compound & case & theory & remark & result \\
\hline
Ga on Hf's site near the interface of amorphous HfO2 on amorphous InGa3Zn2O8 & 1.9 Å into the amorphous HfO2 from interface 1, at a site bonded to 6 O & HISS & one site in one model; a metastable level in HSE06; the same calculation in HSE06 missed its lab check & (0/-1) charge transition level above the a-InGa$_3$Zn$_2$O$_8$ VBM 1.85 eV \\
Ga_i point defect near the interface of a-Al$_2$O$_3$ on a-InGa$_3$Zn$_2$O$_8$ & 6.8 Å into the amorphous InGa3Zn2O8 from interface 1, bonded to 4 O at charge +3, bonded to 1 In + 3 O at charge +1 & TASK & one site in one model; one charge is only metastable; the glass itself may hold the carrier; includes a wider rearrangement of the stack; not converged with the cell's size; the same calculation in HSE06 missed its lab check & (+3/+2) charge transition level above the a-InGa$_3$Zn$_2$O$_8$ VBM 3.54 eV \\